{"formula": "CdPbS2", "sg": "No. 166", "case": "(10-10) slab, t_film = 4.6 Å", "xc": "PBE0@PBE", "calculated Eg [eV]": 2.95}
{"formula": "ordered Al0.5In0.25Ga0.25Te0.25Se0.75", "sg": "No. 8", "case": "free-standing 2D crystal, 4 layers thick", "xc": "HSE06@PBE", "calculated Eg [eV]": 1.60}
{"formula": "PbZnCl6", "case": "free-standing 2D crystal", "xc": "DFT (PBEsol)", "CBM effective mass [m0]": 1.43}
{"formula": "CuAgO2", "sg": "No. 12", "case": "(010) slab, t_film = 4.2 Å", "xc": "SevenNet-l3i5 (machine-learned potential)", "γ_surf [J/m^2]": 1.47}
{"formula": "ordered Mg0.2Zn0.8O", "sg": "No. 160", "case": "neutral vacant O site (site 4 of 5), vs. pure elements, 30 atoms/cell", "xc": "MACE-MPA-0 (machine-learned potential)", "E_f [eV]": 5.85}
{"formula": "HfTi5N6", "sg": "C2/m", "case": "(100) surface, 4.5 Å film", "xc": "DFT (LDA)", "average nearest-neighbor distance ⟨dNN⟩ [Å]": 1.992, "slab thickness between the outermost nuclei [Å]": 3.030, "shortest nearest-neighbor distance [Å]": 1.942}
{"formula": "TaW3S7Se", "sg": "No. 156", "case": "P-on-S substitution (site 5 of 7), 14.3% P doping", "xc": "DFT (r2SCAN)", "electronic density of states near the Fermi level (within about 0.4 eV) [states/eV per atom]": 0.254}
{"formula": "ordered Hf0.5Zr0.5", "sg": "No. 187", "xc": "DFT (PBE)", "electronic density of states near the Fermi level (within about 0.4 eV) [states/eV per atom]": 0.940}
{"formula": "SiSe2", "sg": "No. 15", "case": "Fe-on-Si substitution, site fraction 1/12", "xc": "PBE+D3(BJ)", "total magnetic moment per cell [μB]": 3.998, "highest spin magnetic moment among all atomic sites [μB]": 2.968}
{"formula": "Pb3SeTe2", "sg": "No. 164", "case": "(11-20) slab, t_film = 9.1 Å", "xc": "HSE06@PBE", "ionization potential (IP) [eV]": 5.11}
{"formula": "Bi2Te3", "sg": "No. 166", "case": "free-standing 2D crystal, 2 layers thick", "xc": "PBE+D3(BJ)", "average nearest-neighbor distance ⟨dNN⟩ [Å]": 3.099, "out-of-plane distance between the outermost atoms [Å]": 17.72, "avg. interlayer spacing [Å]": 10.16}
{"formula": "zinc-blende CdSe", "sg": "No. 216", "case": "(110) slab, t_film = 4.4 Å", "xc": "DFT (PBE)", "calculated Eg [eV]": 1.88, "experimental value": "bulk CdSe (zinc blende, F-43m): band gap 1.71 eV"}
{"formula": "NbAsP", "sg": "No. 12", "case": "Cl-on-P substitution, site fraction 1/12", "xc": "DFT (PBE)", "remark": "doubtful: it includes the strain energy of another functional's geometry", "energy of substitution [eV]": 0.56}
{"formula": "Mg2Li3", "sg": "No. 12", "case": "(100) slab, t_film = 14.4 Å", "xc": "PBE+D3(BJ)", "remark": "doubtful: it includes the strain energy of another functional's geometry", "γ_surf [J/m^2]": 0.97}
{"formula": "B27 TiSi", "case": "(001) slab, t_film = 10.0 Å", "xc": "DFT (PBE)", "work function Φ [eV]": 4.08}
{"formula": "Ge3C", "sg": "No. 186", "case": "(10-10) slab, t_film = 9.3 Å", "xc": "DFT (LDA)", "electronic density of states near the Fermi level (within about 0.2 eV) [states/eV per atom]": 0.315}
{"formula": "VTaS5", "sg": "No. 25", "case": "free-standing 2D crystal, thickness 1 layer", "xc": "DFT (PBE)", "electronic density of states near the Fermi level (within about 0.2 eV) [states/eV per atom]": 0.253}
{"formula": "Sn2RbAsBr2", "sg": "No. 187", "case": "neutral vacant Sn site, vs. pure elements, 24 atoms/cell", "xc": "DFT (PBEsol)", "E_f [eV]": 0.22}
{"formula": "γ-AlTi", "sg": "No. 123", "case": "(110) slab, t_film = 14.0 Å", "xc": "DFT (PBEsol)", "electronic density of states near the Fermi level (within about 0.2 eV) [states/eV per atom]": 0.995}
{"formula": "ordered AlAs0.25P0.75", "sg": "No. 221", "xc": "PET-OMat-S (machine-learned potential)", "bulk modulus [GPa]": 88}
{"formula": "WMo3N4", "sg": "Fmm2", "case": "O substituting for N (next to 5 Mo and 1 W), 1 in 12", "xc": "DFT (PBEsol)", "a [Å]": 5.716, "lattice constant b [Å]": 5.693, "lattice parameter c [Å]": 9.851, "doped-site bond distance d_avg, averaged over the 6 nearest neighbours [Å]": 2.264, "lattice volume change on a per-atom basis [%]": 0.857}
{"formula": "anatase HfO2", "case": "(001) slab, t_film = 10.5 Å", "xc": "DFT (PBEsol)", "EA [eV]": 2.39, "experimental value": "HfO2 (phase not stated): electron affinity 2.7 eV"}
{"formula": "InPd3", "sg": "No. 221", "xc": "WC", "calculated Eg [eV]": 0.00}
{"formula": "NiPdSi2", "sg": "No. 4", "case": "(100) slab, t_film = 4.5 Å", "xc": "DFT (PBE)", "γ_surf [J/m^2]": 0.77}
{"formula": "TaZrHf2Se8", "sg": "No. 10", "xc": "rev-vdW-DF2", "electronic density of states near the Fermi level (within about 0.4 eV) [states/eV per atom]": 0.267}
{"formula": "Mg4SnGeSi2N8", "sg": "P1", "xc": "GLLB-SC", "calculated Eg [eV]": 4.74}
{"formula": "YB4", "sg": "No. 127", "xc": "DFT (r2SCAN)", "electronic density of states near the Fermi level (within about 0.4 eV) [states/eV per atom]": 0.111}
{"formula": "sphalerite-type ZnTe", "case": "(110) slab, t_film = 6.4 Å", "xc": "DFT (PBE)", "EA [eV]": 3.47, "experimental value": "ZnTe (F-43m): electron affinity 3.5 eV (300 K)"}
{"formula": "ordered Rb0.5Li0.5F", "sg": "No. 15", "xc": "DFT (PBEsol)", "E_form [eV per atom]": -2.82}
{"formula": "RuFe2Ni3", "sg": "P4/mmm", "case": "(110) surface, 7.1 Å film", "xc": "DFT (PBE)", "electronic density of states near the Fermi level (within about 0.2 eV) [states/eV per atom]": 1.098, "near-EF spin polarization [%]": -21.69, "highest spin magnetic moment among all atomic sites [μB]": 2.918}
{"formula": "SnCuMn2", "sg": "No. 40", "xc": "PET-OMat-S (machine-learned potential)", "GH [GPa]": 45.53, "aggregate Young's modulus Y (VRH) [GPa]": 111.3, "Hill-averaged Poisson ratio": 0.222, "vL (polycrystal) [km s⁻¹]": 3.925, "polycrystalline shear wave velocity [km s⁻¹]": 2.346, "ΘD (elastic) [K]": 315.8}
{"formula": "Mn3Cd2O8", "sg": "No. 186", "xc": "DFT (PBE)", "highest spin magnetic moment among all atomic sites [μB]": 2.772}